CaMg(BO<sub>3</sub>)F (space group Pnma)
functional: r2SCAN
computed band gap: 5.25 eV

magnesium metaborate (space group C2/c)
functional: r2SCAN
computed band gap: 7.64 eV